Ag2Al2Se3S in C2 | r2SCAN+rVV10 | net magnetization 0.0 μ_B/atom
scandium monosulfide (ScS) in P6_3/mmc | r2SCAN meta-GGA | bulk modulus 107 GPa
Co8Ga in I4/mmm | r2SCAN meta-GGA | lowest formation energy of an AB + BA antisite defect pair 0.16 eV
Li4Pr3Ge4 in Immm, (010) surface | r2SCAN meta-GGA | surface energy γ 1.1 J/m²